Calculated properties

[PBEsol] Zn2MgS3 (space group P3m1): electron band mass = 0.19 m_e
[PBE] Sn2NBr, two-dimensional (2D) nanosheet, uniaxial strain of +1.6% in the sheet plane, transverse to the shortest primitive vector, no Poisson relaxation: VBM depth below vacuum = 5.43 eV